| compound | symmetry | system | method | WF [eV] |
|---|---|---|---|---|
| orthorhombic TiCo6Al5 | Cmmm | (010) facet, slab thickness = 12.0 Å | DFT (LDA) | 5.0 |